formula; symmetry; case; theory; remark; result
InN; P-6m2; -; rSCAN; -; N(E) within ~0.2 eV of E_F 0.101 states/eV per atom
CGe5Si2; P3m1; -; PBEsol; -; N(E) within ~0.2 eV of E_F 0.093 states/eV per atom
PPt5Ti; P4/mmm; -; optB88-vdW; -; N(E) within ~0.2 eV of E_F 0.631 states/eV per atom
Au2In2MgSr; P-3m1; -; HSE06; -; "N(E) within ~0.2 eV of E_F 0.334 states/eV per atom; G_H 18.64 GPa; Hill Young's modulus E_H 50.27 GPa; elastic constant C11 105.7 GPa; elastic constant C12 78.63 GPa; elastic constant C13 24.49 GPa"
Sc3GeSe2; Immm; +3% uniaxial strain along [100]; TM; -; "N(E) within ~0.2 eV of E_F 0.334 states/eV per atom; elastic strain energy 6.352 meV atom⁻¹; tension-positive uniaxial stress 3.491 GPa"
C5Nb2Ta2W; P3m1; -; PBEsol; -; "N(E) within ~0.2 eV of E_F 0.642 states/eV per atom; G_H 152.0 GPa; Hill Young's modulus E_H 393.2 GPa; elastic constant C11 541.0 GPa; elastic constant C12 199.0 GPa; elastic constant C13 151.5 GPa"
Sn2Pb3Si3; Cmm2; +0.5% biaxial strain in the (001) plane; PBEsol; -; "N(E) within ~0.2 eV of E_F 0.179 states/eV per atom; elastic strain energy 0.237 meV atom⁻¹; average in-plane stress (tensile positive) 0.284 GPa"
B6V2Zr; P6/mmm; -; rev-vdW-DF2; -; N(E) within ~0.2 eV of E_F 0.403 states/eV per atom
Ta2CrIr; P4/mmm; -1.2% biaxial strain in the (001) plane; HSE06; -; "N(E) within ~0.2 eV of E_F 0.465 states/eV per atom; average Fermi velocity 4.288 10⁵ m/s"
NbScW4; F-43m; -; SCAN; -; N(E) within ~0.2 eV of E_F 0.378 states/eV per atom
Au7Sn; Fm-3m; on the lattice of Pt7Sn; PBEsol; -; N(E) within ~0.2 eV of E_F 0.292 states/eV per atom
Nb5TaIr2; P-4m2; -; WC; -; N(E) within ~0.2 eV of E_F 0.644 states/eV per atom
As2In4NSb; R3m; -; r2SCAN+rVV10; -; N(E) within ~0.2 eV of E_F 0.097 states/eV per atom
BaLaCuO4; I4mm; -; HLE17; -; N(E) within ~0.2 eV of E_F 0.306 states/eV per atom
S4Sc2Zr; Cmmm; -; HSE06; -; "N(E) within ~0.2 eV of E_F 0.338 states/eV per atom; G_H 54.89 GPa; Hill Young's modulus E_H 134.2 GPa; ν_VRH 0.223; longitudinal wave speed c_L in a polycrystal 6.407 km s⁻¹; S-wave velocity of the polycrystalline material 3.827 km s⁻¹"
gold(II) fluoride; Cmce; -; LDA (VWN); -; N(E) within ~0.2 eV of E_F 0.485 states/eV per atom
AsGe2Ti3Zr3; P-62m; +2% biaxial strain in the (0001) plane; BLYP; -; N(E) within ~0.2 eV of E_F 0.416 states/eV per atom
AsCu3S4; P-43m; -; WC; -; N(E) within ~0.2 eV of E_F 0.343 states/eV per atom
AuBa2Sb; P4/mmm; on the lattice of Sr2AuSb; HSE06; -; "N(E) within ~0.2 eV of E_F 0.249 states/eV per atom; average Fermi velocity 6.174 10⁵ m/s"
CoGeMg; P4/nmm; +0.75% biaxial strain in the (001) plane; optPBE-vdW; -; "N(E) within ~0.2 eV of E_F 0.696 states/eV per atom; elastic strain energy 0.898 meV atom⁻¹; average in-plane stress (tensile positive) 1.120 GPa"
F6HgRh; R-3; -; LDA; -; "N(E) within ~0.2 eV of E_F 0.780 states/eV per atom; spin polarisation of the electronic states near the Fermi level -87.77 %; maximum local spin moment 0.507 μ_B"
CdGaSc2; Fm-3m; -; WC; -; "N(E) within ~0.2 eV of E_F 0.814 states/eV per atom; average Fermi velocity 2.670 10⁵ m/s"
Ti2PtAu; P4/mmm; -; MS-PBEl; -; "N(E) within ~0.2 eV of E_F 1.052 states/eV per atom; average Fermi velocity 3.916 10⁵ m/s"
CoHfRuSc; F-43m; -; HSE06; -; "N(E) within ~0.2 eV of E_F 0.206 states/eV per atom; average Fermi velocity 3.953 10⁵ m/s"
OS3Y4; Cmmm; -; r2SCAN; doubtful: the average over energy may be far from the value at the Fermi level itself, and can even change the other way; N(E) within ~0.2 eV of E_F 0.350 states/eV per atom
Sc2AlGa; Fm-3m; -; r2SCAN; -; "N(E) within ~0.2 eV of E_F 0.375 states/eV per atom; average Fermi velocity 3.286 10⁵ m/s"
AuMoNb2; Fm-3m; -; LDA; -; "N(E) within ~0.2 eV of E_F 0.985 states/eV per atom; average Fermi velocity 3.341 10⁵ m/s"
CuPtRh2; I4/mmm; -; LDA; doubtful: the average over energy may be far from the value at the Fermi level itself, and can even change the other way; N(E) within ~0.2 eV of E_F 1.039 states/eV per atom
CGe2Sn; R3m; at 2 GPa; LDA; -; N(E) within ~0.2 eV of E_F 0.045 states/eV per atom
Ge4LuZr; Pm; -; r2SCAN; -; N(E) within ~0.2 eV of E_F 0.273 states/eV per atom
LaAl2Si2; P-3m1; on the lattice of MgAl2Si2; PBEsol; -; N(E) within ~0.2 eV of E_F 0.350 states/eV per atom
CuZn3; I4/mmm; -; N12; -; "N(E) within ~0.2 eV of E_F 0.264 states/eV per atom; average Fermi velocity 10.86 10⁵ m/s"